Compound & Symmetry & Theory & Result \\
\hline
CoNiPt & I4mm & r2SCAN & density of states at the Fermi level with spin-orbit coupling 0.78 per eV per atom; E$_{coh}$ (SOC) 4.84 eV/atom \\
Ni$_{5}$B$_{2}$ & C2/c & r2SCAN & bulk modulus B$_{0}$ 249 GPa \\
V$_{3}$O$_{4}$F$_{2}$ & C2/m & r2SCAN+U shifted to the HSE06 gap & principal refractive index at 589 nm (axis close to the bc-plane normal) 2.51; RI at 589 nm (9° from the c axis) 2.77; RI at 589 nm (along b) 3.84 \\
Ti$_{3}$Ta$_{2}$Nb$_{2}$ & C2/m & r2SCAN & spectral extent of optical hyperbolicity 0.00 eV; absorptive part ε$_{2}$ of the interband dielectric function averaged from 800 to 2500 nm 46 \\